DFT results

formula & symmetry & case & functional & V/N [Å3/atom] \\
\hline
LiNbO3-type zinc metatitanate & R3c, rhombohedral & - & SOGGA & 10.2 \\
PbCs$_{2}$H$_{4}$ & I4/mmm, tetragonal & - & PET-MAD-S 1.6+D3(BJ) (machine-learned potential) & 22.8 \\
Bi$_{3}$SbO$_{2}$S$_{4}$ & Cm, monoclinic & - & DFT-PBEsol & 21.7 \\
GaIr$_{2}$Hf & I4/mmm, tetragonal & - & r2SCAN+SOC & 15.6 \\
Zr$_{2}$SSe$_{2}$Te & P3m1, trigonal & - & HSE06+D3(BJ) & 24.6 \\
TaZnNi & P63/mmc & - & PET-OMat-S (machine-learned potential) & 14.2 \\
SnHfO$_{4}$ & Cmmm, orthorhombic & P = 5 GPa & PET-MAD-S 1.6+D3(BJ) (machine-learned potential) & 12.0 \\
Mo$_{2}$VHf$_{2}$ & R-3m, rhombohedral & ε_[11-20] = +1.2%, uniaxial & DFT-r2SCAN & 17.4 \\
TiSi$_{3}$O$_{8}$ & C2/m, monoclinic & - & optB88-vdW & 8.6 \\
CaPbTi2O6 & Pmm2 & - & DFT-r2SCAN & 13.0 \\
ordered Ge$_{0.125}$Si$_{0.875}$ & Cmm2, orthorhombic & - & SCAN+rVV10 & 21.3 \\
ScAgGa & P-6m2 & - & DFT-PBEsol & 17.8 \\
InNi$_{3}$ & I4/mmm, tetragonal & - & DFT (LDA) & 12.0 \\
MgSiPAs & I2$_{1}$2$_{1}$2$_{1}$, orthorhombic & - & MACE-MPA-0+D3(BJ) (machine-learned potential) & 21.7 \\
Cu$_{2}$ScMg & Fm-3m, cubic & +2% (111) biaxial strain & OFR2 & 16.1 \\
F (fluorine) & I4/m, tetragonal & - & PBEsol+D3(BJ) & 14.2 \\